Calculated properties

According to GW (G0W0 from r2SCAN), 2H-MoSe2 has a calculated VBM–CBM gap of 1.35 eV. In experiments on MoSe2 (P63/mmc), the band gap is 1.1 eV (2H, indirect).
At the r2SCAN+rVV10 level, C8H5NO6 (space group C2/c) shows a C46 of -6.4 GPa.
At the r²SCAN level, RuPtZnAl (space group F-43m) shows a N(E_F) with SOC of 0.28 per eV per atom and an atomization energy per atom with SOC of 4.74 eV per atom.
According to r2SCAN + SOC, CaMg5S6 (space group C2/m) has a depth of the split-off band below the valence-band maximum of 0.090 eV, a valence-band spin splitting Δ_v of 0.00 meV, a k-linear spin-splitting coefficient of the valence band of 0.00 eV Å, a magnitude of the conduction-band spin splitting of 0.00 meV and a linear spin-splitting coefficient of the conduction band of 0.00 eV Å.
At the r2SCAN+rVV10 level, Fr2NaLaAt6 (space group Fm-3m) shows an atomic volume of 51.0 Å^3/atom.
At the r2SCAN + SOC level, SiF4 (space group I-43m) shows a depth of the split-off band below the valence-band maximum of 0.033 eV, a valence-band spin splitting Δ_v of 0.00 meV and a magnitude of the conduction-band spin splitting of 0.00 meV.
At the r²SCAN level, Ta2Nb3Au (space group P4/mmm) shows a CIELAB lightness L* of 79, a colour parameter a* of 2, a b* of 2 and a chroma C* of 3.
According to r2SCAN+rVV10, RbAg2Br3 (space group Cmcm) has an average electron effective mass of 0.36 mₑ.
At the r²SCAN level, Mo2Fe5SiB2 (space group P4/mbm) shows an EFG V_zz (B) of 0.07 ×10²¹ V/m², a boron electric field gradient (EFG) asymmetry parameter of 0.15, a magnitude of C_Q(B) of 0.068 MHz and a frequency of the uppermost B NQR line of 0.034 MHz.
According to r2SCAN+U+rVV10, RbCoBr3 (space group P63/mmc) has a Rb 4p orbital occupancy per atom of 6.0, a normalized first moment of the occupied Rb 4p projected density of states about the VBM of -9.61 eV, a Co 3d orbital occupancy per atom of 7.3, a normalized first moment of the occupied Co 3d projected density of states about the VBM of -3.39 eV, a Br 4p orbital occupancy per atom of 5.6 and a normalized first moment of the occupied Br 4p projected density of states about the VBM of -1.71 eV.
According to r²SCAN, NaIrCdH6 (space group F-43m) has an average Na Bader charge of 0.85 e, an average Ir Bader charge of -0.03 e, an average Cd Bader charge of 1.02 e and an average H Bader charge of -0.31 e.
At the r²SCAN level, Nb2W3Mo2 (space group C2/m) shows a spectral width of the indefinite-permittivity range of 0.00 eV and an average interband dielectric loss factor ε″ over the 800–2500 nm band of 34.
At the r2SCAN+rVV10 level, Cs2ZnSiS4 (space group Fddd) shows an atomic volume of 29.4 Å^3/atom.
At the r2SCAN+rVV10 level, Y6BiSb2Te3 (space group C2/m) shows a C11 of 149 GPa, a C12 of 20.1 GPa, a C13 of 24.0 GPa, a C22 of 114 GPa, a C23 of 62.9 GPa and a C33 of 108 GPa.
At the r2SCAN+U level, Zn2NiTa2O8 (space group C2/c) shows an incompressibility of 156 GPa.
According to r²SCAN, BaCu5Au7 (space group Imm2) has an ε_2 at 0.5 eV excluding the intraband (Drude) term of 117, an ε_2 at 0.75 eV excluding the intraband (Drude) term of 78, an ε_2 at 1 eV excluding the intraband (Drude) term of 50, an ε_2 at 1.25 eV excluding the intraband (Drude) term of 30, an ε_2 at 1.5 eV excluding the intraband (Drude) term of 20 and an ε_2 at 2 eV excluding the intraband (Drude) term of 13.
At the r²SCAN level, Zr2CoN (space group Cmcm) shows a worst-axis ρ_0λ of 62.3 ×10⁻¹⁶ Ω m².
At the r²SCAN level, CoRuSe4 (space group P21/c) shows an on-site magnetic moment m_Co of 1.20 μ_B and an on-site magnetic moment m_Ru of -0.09 μ_B.
According to r²SCAN, Sc4CoRu2Sn (space group R-3m) (remark: metallic, and in good metals electrons carry most of the heat) has a B/G ratio of 2.28, a longitudinal speed of sound of 5.33 km s⁻¹, a transverse acoustic velocity of 2.80 km s⁻¹, a mean acoustic wave velocity of 3.14 km s⁻¹, a characteristic Debye temperature Θ of 359 K and a κ_L,min of 0.90 W/(m K).
According to r2SCAN+rVV10, CsTl2AgI4 (space group Cmcm) has a closest Ag–I contact distance of 2.84 Å, a closest Tl–I contact distance of 3.39 Å and a closest Cs–I contact distance of 3.82 Å.
At the r²SCAN level, LaCr2C2 (space group I4/mmm) shows a density of states at the Fermi level of 0.41 per eV per atom.
At the r²SCAN level, Sc8Ru2Pt (space group Imm2) shows a plasma frequency of 1.70 eV, a root-mean-square Fermi velocity of 1.46 ×10⁵ m/s, a ρλ of 27.5 ×10⁻¹⁶ Ω m², a smallest principal plasma frequency of 1.12 eV, a maximum plasma frequency of 2.39 eV and a resistivity scaling figure of merit ρλ for the best axis of 14.3 ×10⁻¹⁶ Ω m².
At the r²SCAN level, Pd14InTe (space group P4/mmm) shows a worst-axis ρ_0λ of 15.7 ×10⁻¹⁶ Ω m².
According to HSE, NdBiI6 (space group C2) (remark: 4f levels left out) has a calculated VBM–CBM gap of 3.48 eV.